Calculated properties

the study of adsorption in HSE06+D4 (starting from r2SCAN's structures) predicts that a MgZrO3(0001) slab (R-3, #148) (slab: large) has an adsorption energy of F by HSE06+D4 of 1.941 eV.